Simulation summary

With RPBE ΔSCF on r²SCAN+rVV10 geometries, we obtain for an N atom (bonded to 3 C and Ge) of gaseous bis(1-dimethylamino-2-methyl-2-propoxo)germanium (Ge(dmamp)2) (isolated molecule) a core-level N 1s binding energy (from the vacuum level, calibrated to one measured line) of 404.91 eV and a core-level N 1s binding-energy shift (relative to N bonded to 3 H in gaseous NH3) of -0.61 eV.
Calculations on C2H5(ads) → C2H4(ads) + H(ads) on the Mo(321) surface with r²SCAN+rVV10//rev-vdW-DF2 (remark: the same calculation in rev-vdW-DF2 missed its lab check) yield an activation barrier from the adsorbed reactant of 0.19 eV.
With r²SCAN+rVV10, we obtain for a Si dangling bond (backed by one Ge, one O and one Si) near the interface of SiO2 on Si0.5Ge0.5(001) strained to Si (0.7 Å into the Si0.5Ge0.5 from interface 2, total charge 0, reaction: Si• + H2 → Si-H + H) (remark: one path at one site in one model; the released atom ends up bonded, not free; the same calculation in HSE06 missed its lab check) an energy of the initial state relative to the neutral dangling bond alone and H2 in the gas of 0.42 eV, an energy of the transition state relative to the neutral dangling bond alone and H2 in the gas of 0.82 eV and a reaction energy from separated reactants to separated products of 1.29 eV.
Calculations on a Zn atom (with a share of the trapped electrons; neighbours O at 1.92, 2.17 and 2.19 Å; nearest metal Ga at 2.45 Å; 1.56 Å from the defect) at an O vacancy (charge 0; the missing O was bonded to 1 Ga and 2 Zn; nearest metals Zn at 1.6 Å, Ga at 1.6 Å, Zn at 2.2 Å, Zn at 2.6 Å and Ga at 3.3 Å) in amorphous In-Ga-Zn oxide (In:Ga:Zn = 1:3:6) with r²SCAN ΔSCF (remark: not checked against measurements; a learned potential made the glass) yield a core-level Zn 2p binding-energy shift (relative to its element's mean in the defect-free film) of 0.30 eV.
Calculations on N on O's site next to interstitial F in α-quartz SiO2 (P3221) (charge +1, spin 1/2, about C1 symmetry, nucleus: O with 2 Si at 1.58 to 1.64 Å, 2.63 Å from the atom with the most spin) with PBEsol on HSE06 geometries yield an isotropic ¹⁷O hyperfine coupling a of -4.50 MHz, an axial ¹⁷O hyperfine coupling b (A∥ = a + 2b) of -5.68 MHz, a quadrupole coupling eQVzz/h of ¹⁷O of -4.48 MHz and a net spin on the atom (in its Voronoi cell) of 0.033 electrons.
Calculations on the initial uptake of bis(tert-butylimido)bis(dimethylamido)molybdenum after the inhibitor butanal (100 Pa; a layer with a one-molecule gap in each cell wherever it stays) on bare TiN(100) versus amorphous SiO2 with 4.1 OH per nm² (precursor partial pressure 10 Pa) with transition-state theory on rev-vdW-DF2//r²SCAN+rVV10 (no better than guessing on published processes) (remark: this method missed its lab check on sticking probabilities; first steps on ideal surfaces, not a film's selectivity; one patch of a glass that a learned potential made; the limits are for a further step that takes 1 s or no time; the slab has a lower form; this approach missed its lab check on selectivity; uptake on SiO2 may be too high; uptake on TiN(100) is rough) yield a lower limit of log10 of the uptake rate on TiN(100) over that on SiO2 (350 °C) of -28.6 and a upper limit of log10 of the uptake rate on TiN(100) over that on SiO2 (350 °C) of -26.3.
Calculations on phosphorus-site hydrogen (HP) in zinc blende BP (charge state 0, optimized geometry with off-center H, 1E20 defects/cc) with HSE06 (partly with r²SCAN force constants) + T-matrix and Boltzmann transport (remark: the same calculation in r2SCAN missed its lab check; from a small supercell, whose images affect the defect strongly) yield a lattice thermal conductivity at 200 K of 249 W/(m K), a lattice thermal conductivity at 400 K of 124 W/(m K) and a lattice thermal conductivity at 600 K of 91.1 W/(m K).
With r2SCAN, we obtain for a Ga atom (bonded to 5 O; 3.90 Å from the defect) at an O vacancy (charge 0; the missing O was bonded to 2 Ga and 2 Zn; nearest metals Ga at 1.5 Å, Ga at 1.7 Å, Zn at 2.5 Å, Zn at 2.6 Å and Ga at 3.3 Å) in a-GaZnO (Ga:Zn = 5:1) (remark: not checked against measurements; a learned potential made the glass; with the core hole its sign may differ) an initial-state Ga 1s binding-energy shift (relative to its element's mean in the defect-free film) of -0.19 eV and an initial-state Ga 1s binding-energy shift (relative to the same atom without the defect) of 0.04 eV.
Calculations on gaseous BHEt⁺ (singlet, cation of: ethylhydridoboron) with ωB97X-D3(BJ) yield a B-H distance (center to ligand) of 1.177 Å, a B-C distance (center to ligand) of 1.460 Å and a C-B-H angle of 180 degrees.
With transition-state theory on optB88-vdW//r²SCAN+rVV10, we obtain for the reaction N-H* + RuCpEt(CO)2 → N-Ru(C5H5)(CO)2* + C2H6 (RuCpEt(CO)2 = dicarbonyl(cyclopentadienyl)(ethyl)ruthenium) on a-Si3N4 slab terminated by NH2 (4.3 nm⁻²) and NH (4.3 nm⁻²) (1.16 nm² surface unit cell, gas-phase pressure of 10 Pa) (remark: r2SCAN+rVV10 missed its lab check on sticking probabilities; its edge-sharing tetrahedra may be unusually reactive; one patch of a glass that a learned potential made; the slab has a lower form; with estimated vibrations) a log10 of the net rate per site in s⁻¹, ignoring competing reactions (150 °C) of -16.6, a log10 of the net rate per site in s⁻¹, ignoring competing reactions (250 °C) of -13.9, a log10 of the net rate per site in s⁻¹, ignoring competing reactions (350 °C) of -12.1 and a log10 of the net rate per site in s⁻¹, ignoring competing reactions (450 °C) of -10.8.
With PBEsol + Landauer transport, we obtain for interstitial O solute at the asymmetric 52.2° Σ75 (3 -4 0)/(2 -11 10) boundary in fcc Rh (ML-potential energy ranking 52 of 164 (1 = lowest energy), solute loading 0.92 atoms per nm²) (remark: the same calculation in r2SCAN missed its lab check on pure metals' clean boundaries; the solute changed the boundary's structure) a specific resistance added to the clean boundary's of 0 fΩ m², a specific resistance of 0.423 fΩ m², a mean electron reflection probability (incident from the (3 -4 0) grain) of 49.8 %, a mean electron reflection probability (incident from the (2 -11 10) grain) of 49.2 % and a Landauer conductance per area of 1.169 ×10¹⁵ S/m².
With RPBE//PBE0-D3(BJ), we obtain for the gas-phase reaction Al(N(CH3)2)2(iPr-amd) → Al(CH3CH(CH3)NC(CH2)NCH(CH3)CH3)(N(CH3)2) + HN(CH3)2 (iPr-amd: N,N'-diisopropylacetamidinate) (remark: not checked against measurements) a reaction enthalpy at 298 K of 179.6 kJ/mol.